First-principles data

ZrTi2Sn2S10 (P3m1), Br substituting for S (site 6 of 10), 1 in 30 | MS1 (remark: doubtful: the moment doesn't fit the electron count, so bands are partly filled on this k-mesh) | net spin moment of the cell: 0.561 μB | largest spin moment on one atom: 0.044 μB
Sc4CdZnO8 (F-43m), v(Sc)⁰ defect, 28-site supercell | AM05+U | net spin moment of the cell: 3.002 μB | largest spin moment on one atom: 0.442 μB
CdInPSe (R3m), (11-20) surface, 8.4 Å film | MACE-MPA-0 (machine-learned potential) | surface energy: 0.38 J/m²
CaPb4Se5 (I4/m) | PET-OMat-S (machine-learned potential) | volume: 29.4 Å³ per atom